First-principles data

Compound, Symmetry, Case, Functional, Result
W₄V₂CN, P3̄m1, -, r2SCAN, atomic volume 13.0 Å³/atom
MgAsO₃, R3̄, -, PBEsol, bulk modulus 165 GPa
BaInAu₂Zn, I4̄m2, -, r²SCAN-L, DOS near E_F (about ±0.2 eV) 0.534 states/eV per atom
MoCo₂, Immm, "biaxial ε_∥ = +3%, (001) plane", PET-OMat-S (machine-learned potential), strain-induced change in total energy 27.09 meV per atom; average in-plane stress (tensile positive) 11.33 GPa
YPd2Ge2, I4/mmm, -, HSE06, ΔH_f -0.96 eV per atom
TiVAl₆, P4/mmm, -, LDA, atomic volume 14.6 Å³/atom
rock-salt MgSe, -, uniaxial strain ε = +1.2% along [001], r2SCAN, atomic volume 20.5 Å³/atom
AgP₂, P2₁/c, -, HSE06, calculated bandgap energy 1.23 eV